r²SCAN on r²SCAN+rVV10 geometries predicts that a free-standing (100) slab of polar orthorhombic (Pca21) ZrO₂ with 6 cation layers (polar axis c, 1×2 cell, bare, doped with 1 Al for Zr and 1 interstitial H per 51 Å² cell, dopants in the middle layers) (remark: not checked against measurements; the doped film is only metastable) has an Al doping energy ΔE with uptake of corundum Al2O3 and H₂O and release of m-ZrO₂ of 0.527 eV per Al and an unsigned change in vacuum-level step relative to the undoped film of 0.07 eV.
LDA on r²SCAN+rVV10 geometries gives a slab model of the monoclinic HfO₂ (-111) surface (P21/c, free-standing, 6 cation layers) (Al-doped in the top cation layer, 2 Al on Hf sites and 1 oxygen vacancy per 44 Å², unpassivated) (remark: not checked against measurements) a reaction energy for Al doping from corundum with monoclinic HfO₂ as the by-product of 0.958 eV per Al and a dopant-induced shift in the vacuum-level step ΔE_vac (dopant side minus far side) of 0.15 eV.